DFT results

Ag-Cu compound AgCu6 in R-3m | MACE-MPA-0 (machine-learned potential) | lowest zone-center optical phonon frequency (negative if imaginary) 78.59 cm-1
CO2-III in Cmce, +2.25% biaxial strain in the (010) plane | PET-MAD-S 1.6+D3(BJ) (machine-learned potential) | lowest zone-center optical phonon frequency (negative if imaginary) 49.18 cm-1